{"compound": "LuAuTe2", "space_group": "P-421m, No. 113", "method": "r²SCAN+rVV10", "static dielectric constant": 20}
{"compound": "potassium lead chloride (KPb2Cl5)", "space_group": "I4/mcm, No. 140", "method": "r²SCAN+rVV10", "computed band gap [eV]": 4.1, "measured": "KPb2Cl5 (monoclinic, P21/c): band gap 4.79 eV"}
{"compound": "BaAc2Te2Se", "space_group": "Immm, No. 71", "method": "r²SCAN+rVV10", "net spin moment [μB/atom]": 0.0}
{"compound": "Ca2Pd", "space_group": "I4/mmm, No. 139", "method": "a learned potential, which relaxed it where DFT didn't", "MLIP-relaxed volume [Å^3/atom]": 27.88, "energy of formation from structural optimisation using only a machine-learning force field [eV/atom]": -0.449, "energy above the hull after geometry optimization with a machine-learning force field alone [meV per atom]": 67}